First-principles data

Compound  Functional  Remark  Net spin moment (charge 0) [μB]  Net spin moment (charge -1) [μB]
a vacancy of Se in free-standing monolayer WSe2 (2H) under 2% biaxial compression  DFT-HSE06  such sites, shapes and spins missed their lab check  0.0  1